First-principles data

With r²SCAN, we obtain for Al3GaGe2O10 (Pnn2) a mean distance from Al to its 5 nearest neighbours of 1.868 Å.
Calculations on AlGaGe2O7 (Cc) with r²SCAN yield a mean distance from Al to its 5 nearest neighbours of 1.843 Å and a mean distance from Ga to its 5 nearest neighbours of 1.923 Å.